First-principles data

According to r2SCAN+rVV10, the (10-14) face of ZnMgTeSe in R3m (Zn-terminated, with TeSe beneath, from the bulk band edges) has an EA of 3.2 eV.

At the HSE06 level, the (010) face of MgLiAsO4 in Pnma (terminated by half a layer of Li, with O beneath, from the bulk band edges) shows an EA of 2.5 eV.

At the r2SCAN+rVV10 level, the (101) surface of Ag2InAlSe4 in I-4 (ending in Ag over Se and Ag, from the bulk band edges) shows an EA of 4.7 eV.

According to r2SCAN, the (11-20) face of Ba3CoC3N3 in P63/m (N-terminated, with Ba, CN and Ba beneath, from the bulk band edges) has an EA of 1.1 eV.

According to r2SCAN, the (01-12) face of 3R delafossite CuYO2 (O-terminated, with YCu beneath, from the bulk band edges) has an EA of 1.8 eV.

According to r2SCAN, the (10-10) face of IrBaF6 in R-3 (F-terminated, with half a layer of F and F beneath, from the bulk band edges) has an EA of 6.2 eV.

According to HSE06, the (100) face of SrLaO4 in Cm (O-terminated, with La beneath, from the bulk band edges) has an EA of 2.5 eV.

At the r2SCAN level, the (100) surface of LaCuW2O8 in P-1 (ending in O over O and LaO, from the bulk band edges) shows an EA of 3.2 eV.

According to r2SCAN+rVV10, the (011) face of NbAgRb2S4 in Fddd (Rb-terminated, with S beneath, from the bulk band edges) has an EA of 2.0 eV.

At the r2SCAN level, the (100) face of KBrO4 in Pnma (terminated by O (out of 3 O), with Br, 2 O (out of 3 O), K, O, O, K and 3 O beneath, from the bulk band edges) shows an EA of 4.7 eV.

According to r2SCAN+rVV10, the (10-11) face of TlSbTe2 in R-3m (terminated by half a layer of Sb, with Te beneath, from the bulk band edges) has an EA of 4.1 eV.

According to HSE06, the (100) face of Zn4TeSe3 in P-43m (terminated by half a layer of Zn, with 2 Se beneath, from the bulk band edges) has an EA of 3.7 eV.

According to HSE06, the (110) surface of Nb2Rh2GaSb in I-42d (ending in Nb2Rh2GaSb over Nb2Rh2GaSb, from the bulk band edges) has an EA of 3.6 eV.

At the HSE06 level, the (11-20) face of KCaBe2B2O6F in P-31c (O-terminated, with O and O beneath, from the bulk band edges) shows an EA of 1.6 eV.

At the HSE06 level, the (101) face of WZnSr2O6 in I4/m (terminated by half a layer of Zn, with O beneath, from the bulk band edges) shows an EA of 1.4 eV.

At the r2SCAN level, the (111) face of AlRhFeTi in F-43m (Fe-terminated, with Al beneath, from the bulk band edges) shows an EA of 3.7 eV.

According to r2SCAN+U, the (100) face of NiMg6O8 in Fm-3m (O-terminated, with Mg4O2 beneath, from the bulk band edges) has an EA of 3.9 eV.

According to r2SCAN+U, the (101) surface of FeSnF4 in P-1 (ending in F over Fe, from the bulk band edges) has an EA of 2.9 eV.

At the HSE06 level, the (110) surface of SrMg2V2O8 in I41cd (ending in half a plane of O over O (out of MgV2O4), MgV2O3 (out of MgV2O4), half a plane of O and O, from the bulk band edges) shows an EA of 4.6 eV.

At the HSE06 level, the (010) face of Al2BaO4 in P212121 (terminated by 2 Al, with 2 O beneath, from the bulk band edges) shows an EA of 1.6 eV.

According to r2SCAN, the (001) face of MoLaO4F in C2/m (O-terminated, with Mo beneath, from the bulk band edges) has an EA of 4.7 eV.

According to HSE06, the (001) face of SnScAgS4 in Imma (Ag-terminated, with 2 S beneath, from the bulk band edges) has an EA of 5.1 eV.

According to r2SCAN, the (100) face of CsB9H14 in P-1 (terminated by H (out of BH), with 2 H (out of B2H5), half a layer of H, half a layer of H, B2H3 (out of B2H5), B, B (out of BH) and BH beneath, from the bulk band edges) has an EA of 2.0 eV.

According to HSE06, the (10-14) face of AgNiS2O8 in R-3 (O-terminated, with O and O beneath, from the bulk band edges) has an EA of 7.5 eV.

According to r2SCAN, the (010) face of AsPO5 in P212121 (O-terminated, with O and As beneath, from the bulk band edges) has an EA of 6.8 eV.

According to r2SCAN+rVV10, the (001) face of Mg2TeS in I-42d (terminated by half a layer of Mg, with TeS beneath, from the bulk band edges) has an EA of 3.4 eV.

According to HSE06, the (131) face of FeSbO4 in Cmmm (O-terminated, with O and FeSb beneath, from the bulk band edges) has an EA of 4.5 eV.

At the HSE06 level, the (001) face of IrCa3O6 in P21/c (O-terminated, with O and CaIr beneath, from the bulk band edges) shows an EA of 4.2 eV.

According to r2SCAN, the (111) face of Y3LaO6 in Ia-3 (terminated by 3 O, with 6 O beneath, from the bulk band edges) has an EA of 1.2 eV.

At the HSE06 level, the (100) face of pyrite-type MgTe2 in Pa-3 (Te-terminated, with Mg beneath, from the bulk band edges) shows an EA of 3.7 eV.

According to HSE06, the (11-20) face of GaInZn4O7 in P63/mmc (GaInZn4O7-terminated, with GaInZn4O7 beneath, from the bulk band edges) has an EA of 4.1 eV.

According to r2SCAN, the (100) surface of Ba2LuSbO6 in Fm-3m (ending in O over 2 Ba, from the bulk band edges) has an EA of -0.1 eV.